First-principles data

At the r²SCAN level, interstitial Co in In3AlN4 (space group Cm) shows an excess volume of the cell with one added Co atom over the pristine cell of 16.1 Å³ and a difference in total cell magnetic moment (with minus without one interstitial Co atom) of 1.47 Bohr magnetons.
At the r²SCAN level, the Co_{i} defect in monoclinic gallium(III) sulfide shows an excess volume of the cell with one added Co atom over the pristine cell of 8.2 Å³ and a difference in total cell magnetic moment (with minus without one interstitial Co atom) of 1.05 Bohr magnetons.
At the r²SCAN level, the Co_{i} defect in Hf2GaC (space group #194) shows an excess volume of the cell with one added Co atom over the pristine cell of 5.4 Å³ and a difference in total cell magnetic moment (with minus without one interstitial Co atom) of 1.56 Bohr magnetons.
At the r²SCAN level, the Co_{i} defect in β-gallium(III) selenide (space group #9) shows an excess volume of the cell with one added Co atom over the pristine cell of 19.4 Å³ and a difference in total cell magnetic moment (with minus without one interstitial Co atom) of 1.98 Bohr magnetons.